With LAK on r2SCAN geometries, we obtain for an O atom (bonded to 1 In and 2 Ga; 2.99 Å from the defect) at an O vacancy holding one H (charge +1; as H on metal; the missing O was bonded to 3 Ga; nearest metals Ga at 1.9 Å, Ga at 2.2 Å, Ga at 2.5 Å, Ga at 3.4 Å and Ga at 3.4 Å) in a-In-Ga-O (cation ratio In:Ga = 1:5) (remark: such values missed their lab check; a learned potential made the glass; includes a lasting rearrangement of the glass; the sign means little, as η is near 1) a ¹⁷O quadrupolar coupling constant C_Q of 4.05 MHz. Calculations on an O atom (bonded to 3 Ga; 3.20 Å from the defect) at an O vacancy (charge +2; the missing O was bonded to 3 Ga; nearest metals Ga at 1.6 Å, Ga at 2.2 Å, Ga at 2.6 Å, Ga at 3.3 Å and Ga at 3.4 Å) in a-Ga-Zn-O (cation ratio Ga:Zn = 5:1) with HSE06 on r2SCAN geometries (remark: such values missed their lab check; a learned potential made the glass; includes a lasting rearrangement of the glass) yield a ¹⁷O quadrupolar coupling constant C_Q of 4.64 MHz. Calculations on an O atom (bonded to 2 Ga and 1 Zn at 1.84 to 1.98 Å) in a-Ga-Zn-O (cation ratio Ga:Zn = 1:1) (defect-free, quenched sample 6) with LAK on r2SCAN geometries (remark: such values missed their lab check; a learned potential made the glass) yield a ¹⁷O quadrupolar coupling constant C_Q of 4.84 MHz. Calculations on an O atom (bonded to 2 Ga and 1 Zn; 2.56 Å from the defect) at interstitial H (charge -1; as a hydroxyl; nearest metals Ga at 2.3 Å, Zn at 2.5 Å, Zn at 2.8 Å, Ga at 2.9 Å and In at 2.9 Å) in non-crystalline In–Ga–Zn oxide with [In]:[Ga]:[Zn] = 2:3:1 with DFT-r2SCAN (remark: such values missed their lab check; a learned potential made the glass; it may ionize in a larger cell; metals trap two of the electrons, and in HSE06 such forms are almost never as stable as charge +1) yield a ¹⁷O quadrupolar coupling constant C_Q of 4.72 MHz and a quadrupolar asymmetry parameter ηQ of 0.22. With HSE06 on r2SCAN geometries, we obtain for an O atom (bonded to 3 Ga; 2.97 Å from the defect) at an O vacancy (charge +2; the missing O was bonded to 3 Ga; nearest metals Ga at 2.3 Å, Ga at 2.3 Å, Ga at 2.5 Å, Ga at 3.1 Å and Ga at 3.1 Å) in Ga2O3 (amorphous) (remark: such values missed their lab check; a learned potential made the glass) a ¹⁷O quadrupolar coupling constant C_Q of 6.05 MHz. Calculations on an O atom (bonded to 1 In and 2 Ga at 1.94 to 2.04 Å) in a-In-Ga-O (cation ratio In:Ga = 1:1) (defect-free, quenched sample 7) with r2SCAN with semicore states (remark: such values missed their lab check; a learned potential made the glass) yield a ¹⁷O quadrupolar coupling constant C_Q of 5.71 MHz. With LAK on r2SCAN geometries, we obtain for an O atom (bonded to 3 Ga; 3.62 Å from the defect) at an O vacancy with one H 3.4 Å away (charge +1; as H on metal; the missing O was bonded to 2 Ga and 1 Zn; the metals nearest to the vacant site are Ga at 1.7 Å, Ga at 2.0 Å, Zn at 2.1 Å, Ga at 3.3 Å and Zn at 3.4 Å) in a-Ga-Zn-O (cation ratio Ga:Zn = 2:1) (remark: such values missed their lab check; a learned potential made the glass) a ¹⁷O quadrupolar coupling constant C_Q of 4.40 MHz. With LAK on r2SCAN geometries, we obtain for an O atom (of a hydroxyl; neighbours In at 2.21 Å (which has 6 O), In at 2.23 Å (5 O); H at 0.986 Å; 0.99 Å from the defect) at an O vacancy holding two H (charge +2; as one H on metal and a hydroxyl; the missing O was bonded to 4 In; nearest metals In at 1.9 Å, In at 2.0 Å, In at 2.4 Å, In at 2.6 Å and In at 3.3 Å) in amorphous In-Zn oxide (In:Zn = 2:1) (remark: such values missed their lab check; a learned potential made the glass; includes a lasting rearrangement of the glass) a ¹⁷O quadrupolar coupling constant C_Q of 5.57 MHz and a quadrupolar asymmetry parameter ηQ of 0.87.